{"formula": "monoclinic Ag2 In2 S6 Si1", "sg": "Cc", "case": "Al_Si, substituted fraction x = 1/4", "xc": "r2SCAN", "cell parameter a [Å]": 12.35, "b [Å]": 7.136, "lattice constant c [Å]": 12.26, "average distance from the impurity site to the 4 nearest atoms [Å]": 2.230, "relative change in volume per atom [%]": -0.036}